Calculated properties

Within r²SCAN, RhNiAgIn3 (Amm2, no. 38) (-2% biaxial strain in the (001) plane) is found to have a N(E) within ~0.2 eV of E_F of 0.393 states/eV per atom and an average in-plane normal stress (+ tensile, − compressive) of -4.273 GPa. ScSiSe3 (P-31m, no. 162) was studied in LDA, where its softest optical mode frequency at q = 0 (negative if unstable) equals 75.31 cm^-1. LiSr2AgO4 (P4/mmm, no. 123) was studied in vdW-DF-C09, where its ΔH_f equals -2.13 eV/atom. NaHCl2 (Pnnm, no. 58) (+3% uniaxial strain along [010]) was studied in vdW-DF-cx, where its CBM effective mass equals 0.43 m_e. hcp Cu (P63/mmc, no. 194) (+4.5% biaxial strain in the (0001) plane) was studied in HSE, where its N(E) within ~0.2 eV of E_F equals 0.228 states/eV per atom, its ⟨v_F⟩ equals 14.14 10⁵ m/s, its strain-induced change in total energy equals 27.61 meV/atom and its average in-plane normal stress (+ tensile, − compressive) equals 9.083 GPa. MnFePtPd (Imm2, no. 44) (on the lattice of MnFePtNi) was studied in GGA-PBEsol, where its average nearest-neighbour interatomic distance equals 2.561 angstrom and its ⟨d⟩ from the Pd site to its 12 NNs equals 2.575 angstrom. Within HSE, K2O (R-3m, no. 166) is found to have a theoretical smallest direct gap of 1.993 eV. Sr3Ga (P4/mmm) was studied in GGA-PBEsol, where its N(E) within ~0.2 eV of E_F equals 0.952 states/eV per atom, its VRH shear modulus G equals 12.18 GPa, its Hill Young's modulus E_H equals 30.07 GPa, its elastic modulus C11 equals 38.68 GPa, its elastic modulus C12 equals 8.47 GPa and its elastic modulus C13 equals 12.63 GPa.